Ytterbium-site yttrium (9-fold site) in Yb$_5$Ag$_3$ [Fmmm] (substituted fraction x = 1/20) was studied in hybrid DFT (HSE06), where its density of states within about 0.4 eV of the Fermi level equals 0.536 states/eV per atom.

The (11-20) surface of RaGaAs [P3m1] (13.1 Å film) was studied in PET-MAD-S 1.6 (machine-learned potential), where its surface energy equals 0.38 J/m2.

Within MVS, a neutral bismuth antisite on the scandium site (next to 1 As, 2 Bi and 3 Sb) in Sc$_4$AsSb$_2$Bi [P2/m] (32-site supercell) is found to have a density of states within about 0.4 eV of the Fermi level of 0.149 states/eV per atom.

Within DFT (PBEsol), the (1 0 0) facet of Sr$_2$Pt$_2$Al$_3$ [C2/m] (film thickness 14.6 Å) is found to have a work function of 3.07 eV.

The (1 1 0) facet of Ti$_5$Ru$_4$Pd [P4/mmm] (film thickness 8.7 Å) was studied in hybrid DFT (HSE06) (remark: doubtful: it includes the strain energy of another functional's geometry), where its surface energy equals 2.43 J/m2.

CuAg$_6$Pd$_5$Sn$_4$ [Fmm2] was studied in DFT (r2SCAN), where its volume equals 17.1 Å³/atom.

RuPb$_2$ [I4/mcm] was studied in hybrid DFT (HSE06), where its formation energy equals 0.19 eV/atom.

Within DFT (r2SCAN), LaY$_3$Lu$_2$N$_6$ [C2] is found to have a formation energy of -1.88 eV/atom.

Within DFT (r2SCAN), Ta$_2$VIr$_3$Rh$_3$Co$_3$ [P-1] is found to have a mean distance from Ta to its 12 nearest neighbours of 2.678 Å.

Within hybrid DFT (HSE06), a neutral oxygen-site vacancy in HfZr$_2$O [Pnna] (supercell size: 32 atoms, reference: pure elements) (remark: doubtful: it includes the strain energy of another functional's geometry) is found to have a formation energy of 5.75 eV.

Within DFT (r2SCAN), the (10-10) surface of Co3AuSn2 [P-3m1] (3.7 Å film) is found to have a spin polarisation near the Fermi level of -9.73 % and a largest spin moment on one atom of 2.135 μB.

A neutral indium-site vacancy (next to 4 P) in In$_8$P$_6$AsSb [Amm2] (supercell size: 32 atoms, reference: pure elements) was studied in PBEsol+D3 (remark: doubtful: it includes the strain energy of another functional's geometry), where its formation energy equals 4.24 eV.

The (110) surface of Ca2LaCu [P4mm] (7.6 Å film) was studied in vdW-DF3-opt1 (remark: doubtful: it includes the strain energy of another functional's geometry), where its surface energy equals 0.70 J/m2.

Within rVV10, a neutral selenium interstitial in Ta$_2$TiPt$_2$Se$_{10}$ [P1] (supercell size: 30 atoms, reference: pure elements) is found to have a formation energy of 1.74 eV.

Germanium-site aluminum (next to 4 Ni, 4 Pt and 1 Rh) in RhPtNi$_2$Ge$_2$ [P4mm] (x_Al = 25%) was studied in TM, where its density of states within about 0.4 eV of the Fermi level equals 0.599 states/eV per atom.

Within MS0, silicon-site aluminum (site 3 of 6) in ordered Ge$_{0.25}$Si$_{0.75}$ [P3m1] (substituted fraction x = 1/24) (remark: doubtful: it includes the strain energy of another functional's geometry) is found to have a substitution energy of 0.86 eV.